Simulation summary

the splitting of an adsorbed H₂ molecule into 2 H adatoms on O-precovered Ru(0001), O coverage 11.8 nm⁻² (lateral cell area: 1.02 nm²) was studied in r2SCAN+rVV10//rev-vdW-DF2 (remark: the same calculation in rev-vdW-DF2 missed its lab check on clean surfaces' barriers; it binds differently on the clean surface), where its energy of the transition state less that on the clean surface, both relative to the gas equals 0.68 eV. One impact of a neutral 15 eV Ar atom on (100)-oriented Si slab with a 2×1 reconstruction and every dimer atom singly terminated by F (incident along the normal, aimed at a point 0.1 Å from the highest Si atom, on a line that passes 0.59 Å from F 1.5 Å above the top and 0.10 Å from Si at the top, slab at 0 K) was studied in DFT (r2SCAN) (remark: not checked against measurements; one trajectory, not a mean), where its lasting energy change (of the relaxed slab and whatever left it, at rest, over the untouched slab and the free projectile) equals 2.82 eV. the reaction CH2NC* → CH2* + CN* on Ni/Si-terminated NiSi(111) was studied in r2SCAN+rVV10//rev-vdW-DF2 (remark: the same calculation in rev-vdW-DF2 missed its lab check; the surface itself rearranges), where its activation barrier from the adsorbed reactant equals 1.52 eV. Within ωB97X-D3(BJ), gaseous SnCl3(OPh)⁻ (doublet, anion of: trichloro(phenoxo)tin) is found to have a highest Hirshfeld spin population on one Cl atom of 0.22 and a Hirshfeld spin population on the phenoxo ligand of 0.03. Within HSE06 (relaxed in HSE06), O_i in a-In-Zn-O (In:Zn = 1:1) (at a site where it rests at charge 0 as a peroxide ion, with O bonded to Zn at 2.04 Å, In at 2.19 Å, In at 2.21 Å, and O bonded to Zn at 2.16 Å, In at 2.23 Å) (remark: a learned potential made the glass; not checked against measurements, and a related check on crystals missed; one site in one model) is found to have an effective correlation energy U of -0.15 eV. Tetrakis(dimethylamido)hafnium adsorbed on a full inhibitor layer of p-toluidine (bound by toluidine → C7H8N* + ½ H2; 2.0 per nm²), less one molecule per cell, on W(110) (clean surface) (surface cell area 1.48 nm², p = 10 Pa) was studied in transition-state theory on rev-vdW-DF2//r2SCAN+rVV10 (remark: not checked against measurements; with estimated vibrations), where its log10 of the equilibrium fractional coverage by the intact molecule, ignoring reactions (250 °C) equals -11.8. Mg_Al in IrAl [Pm-3m] was studied in r2SCAN + defect scattering theory (remark: not checked against measurements; may not be converged with the cell's size; spin-orbit coupling would change it), where its residual resistivity in the dilute limit equals 0.802 μΩ cm per at.%. the gas-phase reaction Ru(mmp)2 → Ru(mmp) + mmp (mmp: 1-methoxy-2-methyl-2-propoxo) was studied in a collision-limit estimate on ωB97M-V//PBE0-D3(BJ) (remark: not checked against measurements), where its log10 of an upper bound on the high-pressure rate constant in s⁻¹ (200 °C) equals -26.7, its log10 of an upper bound on the high-pressure rate constant in s⁻¹ (300 °C) equals -18.2 and its log10 of an upper bound on the high-pressure rate constant in s⁻¹ (400 °C) equals -12.2. the gas-phase reaction B(NEtMe)3 + H2O → B(NEtMe)2(OH) + HNEtMe was studied in transition-state theory on ωB97M-V//PBE0-D3(BJ) (remark: not checked against measurements; the barrier from the reactants' complex may be much higher), where its log10 of the rate per molecule in s⁻¹ under 100 Pa of the co-reactant (200 °C) equals -8.7, its log10 of the rate per molecule in s⁻¹ under 100 Pa of the co-reactant (300 °C) equals -6.8 and its log10 of the rate per molecule in s⁻¹ under 100 Pa of the co-reactant (400 °C) equals -5.4. Within PBEsol ΔSCF on r2SCAN+rVV10 geometries, a C atom (in C2H6Al; bonded to 3 H and Al; C-Al 2.02 Å) of the adsorbed product of the step O-SiMe3* + Al2Me6 → O-Al2Me5* + SiMe4 (earlier: SiMe3(NMe2) binds at O-H and loses NMe2 as HNMe2) on hydroxylated α-Al₂O₃(0001) (15.3 bridging OH/nm²) (θ = 0.73 nm⁻²) (remark: not checked against measurements; the product may have lower forms) is found to have a core-level C 1s binding-energy shift (relative to C bonded to 3 H and Al in gaseous Al2Me6) of -1.23 eV. the gas-phase reaction CoHF → Co + HF was studied in ωB97M(2)//PBE0-D3(BJ) (remark: not checked against measurements), where its activation enthalpy at 298 K (one step) equals 223.2 kJ/mol. amorphous In-Ga oxide (In:Ga = 1:1) was studied in DD-RSH-CAM (Thomas-Fermi range) (remark: a learned potential made the glass; this method's gaps are too wide, to judge by measurements; larger cells give narrower gaps), where its computed gap with tail states equals 4.32 eV. Within r2SCAN+rVV10, a ferroelectric o-phase (Pca21) Hf₀.₅Zr₀.₅O₂ (001) layer between two grounded Mo (110) contacts (8 cation planes, ordered cation sublattice, film's in-plane lattice imposed on bcc Mo, abrupt monodomain model, top interface with La on all outermost cation sites and a deficit of 1/2 O per such site, P (from cubic fluorite) pointing away from the bottom interface) (remark: the same calculation in HSE06 missed its lab check) is found to have an electron barrier (interface that the polarization points away from) of 1.57 eV, an electron barrier (interface that the polarization points toward) of 1.47 eV, a hole barrier (interface that the polarization points away from) of 3.02 eV and a hole barrier (interface that the polarization points toward) of 3.11 eV. F in-diffusion at Si-terminated tetragonal MoSi₂(112) (F areal density 1.2 nm⁻², initial state: most stable surface site, final state: most stable subsurface site no deeper than 2.15 Å) was studied in rev-vdW-DF2 (remark: not checked against measurements; the saddle leads to a state with a displaced host atom), where its overall barrier (without zero-point energy) equals 4.85 eV, its zero-point correction to the barrier equals -0.01 eV and its rate prefactor (300 °C) equals 2.1e+12 s⁻¹. Within ωB97M-V//r2SCAN+rVV10, SF6 adsorbed on fluorinated monoclinic HfO2(001), with 7.6 bridging F per nm² (coverage 0.95 per nm², intact) (remark: not checked against measurements; one of several forms of this termination; the surface is metastable, as it has a lower form) is found to have an adsorption energy (negative if bound) of -0.41 eV. A surface Ru atom (bonded to 6 Al and 4 Ru, and to N of the adsorbate; 0.2 Å above the adsorbate-free surface's top heavy atom) beside reacted N2O (split into N2 (on Ru) and O (on Al and Ru)) on clean (110) surface of RuAl (θ = 1.00 nm⁻²) was studied in r2SCAN ΔSCF on r2SCAN+rVV10 geometries (remark: its lab check passed, but had no case like this; other products may be lower), where its core-level Ru 3d5/2 binding-energy shift (relative to the substrate's own line) equals 0.47 eV, its initial-state part of the Ru 3d5/2 shift (relative to the substrate's own line) equals 0.42 eV and its final-state (screening) part of the Ru 3d5/2 shift (relative to the substrate's own line) equals 0.05 eV. dmap adsorbed on Ni(111) (dmap: 1-dimethylamino-2-propoxide) was studied in optB88-vdW//rev-vdW-DF2 (remark: the same calculation in rev-vdW-DF2 missed its lab check), where its formation energy (against CH4(g), H2O(g), NH3(g) and H2(g)) equals 2.92 eV. Within r2SCAN+rVV10, Sr-doped monoclinic ZrO₂ (P21/c) with Sr on 3.12% of cation sites and charge-compensating vacancies on 1.56% of O sites (in-plane lattice fixed to the polar phase's (001) plane at -1% biaxial strain, most stable orientation of this phase, one Zr₃₁SrO₆₃ special quasirandom structure) (remark: not checked against measurements) is found to have a mean static permittivity (at fixed strain) of 19.3, a static permittivity normal to the film (at fixed strain, with its long axis along the film's normal and its twofold axis in the film's plane) of 16.5, a mean optical permittivity of 4.86, a lowest principal static permittivity (at fixed strain) of 16.2, a middle principal static permittivity (at fixed strain) of 20.5 and a highest principal static permittivity (at fixed strain) of 21.3. Within HSE06 on r2SCAN geometries, an O atom (bonded to 1 In and 2 Ga; 3.77 Å from the defect) at an O vacancy (charge +2; the missing O was bonded to 2 Ga and 1 Zn; nearest metals Ga at 2.1 Å, Ga at 2.7 Å, Zn at 2.7 Å, Ga at 3.4 Å and Zn at 3.9 Å) in non-crystalline InGaZnO₄ formed by cooling at 270 kelvin per picosecond (remark: such values missed their lab check; a learned potential made the glass) is found to have a quadrupole coupling C_Q of ¹⁷O of 5.87 MHz. the aqueous complexation of [In(H₂O)₆]³⁺ with the dianion C₄H₅NO₄²⁻ yielding [In(C₄H₅NO₄)(H₂O)₃]⁺ plus 3 H₂O (ligand, in any protonation state: L-aspartate) was studied in ωB97M-V/SMD//B3LYP-D4 with 12 explicit outer waters (remark: this method missed its lab check; the method's mean absolute error on like measurements is 1.8 log units), where its log10 of the binding constant at 25 °C equals 12.6 and its standard Gibbs energy of reaction at 25 °C equals -71.8 kJ/mol. Within RPBE + Boltzmann transport, rutile-type IrO₂ (remark: the same calculation in r2SCAN missed its lab check) is found to have a phonon-limited resistivity at 373 K (along a) of 12.2 μΩ cm, a phonon-limited resistivity at 373 K (along c) of 19.9 μΩ cm and a phonon-limited resistivity at 373 K (averaged over directions) of 14.0 μΩ cm. a short-circuited MoN(0001)/ZrO₂(111)/MoN(0001) capacitor with a polar Pca2_1 film and N-terminated electrodes (6 cation layers thick, NiAs-type MoN strained to match the film, abrupt interfaces, single domain, polarization referenced to cubic fluorite) was studied in PBEsol on r2SCAN+rVV10 geometries (remark: not checked against measurements; an electrode reconstructed; the film became distorted at an interface), where its out-of-plane electric field in the film (negative if it opposes the polarization) equals -1.7 MV/cm. Within hybrid DFT (HSE06), Mg_Si-N_O in alpha-quartz SiO₂ (charge +2, spin 1/2, about C1 symmetry, nucleus: O with 1 N at 1.31 Å and 1 Si at 1.69 Å, 1.31 Å from the atom with the most spin) is found to have an isotropic ¹⁷O hyperfine coupling a of -49.0 MHz, an axial ¹⁷O hyperfine coupling b (A∥ = a + 2b) of -24.0 MHz, a quadrupole coupling eQVzz/h of ¹⁷O of -11.8 MHz, a field-gradient asymmetry η of 0.54, a net spin on the atom (in its Voronoi cell) of 0.129 electrons and a net s spin on the atom (in its PAW sphere) of 0.006 electrons. the gas-phase reaction Sn(iPr)Cl3 → SnHCl3 + propene was studied in ωB97M(2)//PBE0-D3(BJ) (remark: not checked against measurements), where its activation enthalpy at 298 K (one step) equals 320.4 kJ/mol. LuNi₄As₂ [P4₂/mnm] (geometry optimized at the r²SCAN level) was studied in DFT-PBEsol, where its ballistic conductance per area (across the (001) plane) equals 0.562 ×10¹⁵ S/m², its ballistic conductance per area (across the (100) plane) equals 0.340 ×10¹⁵ S/m², its ballistic conductance per area (across the (110) plane) equals 0.353 ×10¹⁵ S/m², its ballistic conductance per area (across the (101) plane) equals 0.527 ×10¹⁵ S/m² and its ballistic conductance per area (across the (111) plane) equals 0.503 ×10¹⁵ S/m². Within PBEsol ΔSCF on r2SCAN+rVV10 geometries, a Cl atom (bonded to 3 Rh of the surface) of the adsorbed product of the step TiCl4 → TiCl3* + Cl* on bare Rh(111) slab (θ = 1.01 nm⁻²) (remark: its lab check passed, but had no case like this; the product may have lower forms) is found to have a core-level Cl 2p3/2 binding energy (from the Fermi level, calibrated to one measured line) of 198.67 eV. Within PBE0-D3(BJ)//ωB97X-D3(BJ), the gas-phase dissociative electron attachment e⁻ + ZnCl2(AsH3) → ZnCl(AsH3)⁻ (as loosely held pieces) + Cl (remark: not checked against measurements) is found to have a thermochemical threshold energy at 0 K of 2.40 eV. Within PBEsol at r2SCAN's lattice, Nᵢ in baddeleyite (ZrO₂) (charge +3, C1 symmetry, local vibrational mode: the 2nd highest of 3, mainly a stretch of O-N) (remark: its lab check passed, but had no case like this) is found to have a harmonic wavenumber of 1193 cm-1. Within RPBE//rev-vdW-DF2, the surface reaction AlH(CH₃)₂Cl* + Cu* → AlH(CH₃)Cl* + Cu(CH₃)* on the Al-terminated (001) surface of θ-CuAl₂ (remark: this method puts whole depositions too far uphill; an adsorbate has partly split; the surface itself rearranges) is found to have a reaction energy (each species adsorbed separately) of -0.21 eV. The reaction AlMe3 → C3H8Al* + H* (by C-H scission; AlMe3 = trimethylaluminium) on bare Mo(110) (1.12 nm² cell, gas at 10 Pa) was studied in transition-state theory on optB88-vdW//r2SCAN+rVV10 (remark: r2SCAN+rVV10 missed its lab check on sticking probabilities; a lower path may exist; a lower, reacted state exists; with estimated vibrations), where its log10 of the net rate per site in s⁻¹, ignoring competing reactions (150 °C) equals 4.5, its log10 of the net rate per site in s⁻¹, ignoring competing reactions (250 °C) equals 4.4, its log10 of the net rate per site in s⁻¹, ignoring competing reactions (350 °C) equals 4.4 and its log10 of the net rate per site in s⁻¹, ignoring competing reactions (450 °C) equals 4.4. Within hybrid DFT (HSE06), Hᵢ in β-Ga₂O₃ (lowest-energy configuration for each charge state) (remark: not checked against measurements) is found to have a lowest principal value of the elastic dipole (positive if it expands the crystal) (charge +1, Fermi level at the valence band top) of 2.6 eV, a middle principal value of the elastic dipole (positive if it expands the crystal) (charge +1, Fermi level at the valence band top) of 2.7 eV and a highest principal value of the elastic dipole (positive if it expands the crystal) (charge +1, Fermi level at the valence band top) of 4.5 eV. a vertical stack of monolayer PtSe₂ (top) and polar monolayer CuInP₂Se₆ (bottom) (√3×√3-on-1×1 heterostructure, rotation angle θ = 30°, misfit strain in the polar layer, which is polarized toward the PtSe₂ on its Cu-containing side) was studied in optB86b-vdW (remark: not checked against measurements), where its interlayer binding energy equals 22.97 meV/Å², its interlayer spacing between the facing atomic planes equals 3.010 Å and its electrostatic potential step (vacuum above minus below) equals 0.057 V.